Formula & System & Theory & Remark & Interstitial segregation energy from bulk NiSi2 at the lowest-energy segregation site (negative if exothermic) [eV] \\
\hline
interstitial O at the coincidence interface of Si-terminated NiSi2(111) with O-terminated α-quartz SiO2(0001) & one solute atom per 0.88 nm², matched at 7:4 surface cells, rotated by 19.1°, SiO2 strained by 2.4% and 2.4% & PBEsol & not checked against measurements; an idealized interface, with no sites tried inside the SiO2; the partner has distorted; may depend strongly on the coverage & -3.37 \\